1. EtNH2 adsorbed on Si(100)-(2×1), with one H on each dimer atom, coverage 0.85 per nm², intact: r²SCAN+rVV10 d_min(H_ads···H_surf), nonbonded 2.20 Å